Calculated properties

r2SCAN+rVV10 gives HfCl4 adsorbed on a full inhibitor layer of 3-hexyne (bound by hexyne → C6H9* + ½ H2; 3.3 per nm²) on Mo(110) (clean surface) (1.54 nm² of surface per supercell) a minimum Hf(molecule)–H(inhibitor) distance of 2.57 Å, a z(Hf, precursor) − z(top heavy atom, undisturbed layer) of 2.5 Å and an adsorbate net charge from Bader analysis of -0.02 e. PBEsol predicts that diffusion of the Ni vacancy along the Σ5 (210)[001] symmetric tilt grain boundary in CsCl-type NiAl (remark: not checked against measurements) has a point-defect segregation energy from bulk NiAl (negative if exothermic) of -0.03 eV.